compound; symmetry; functional; remark; highest zone-center phonon [cm⁻¹]
Al₂PAs; R3m; PET-OMat-S (machine-learned potential); without LO-TO splitting; 408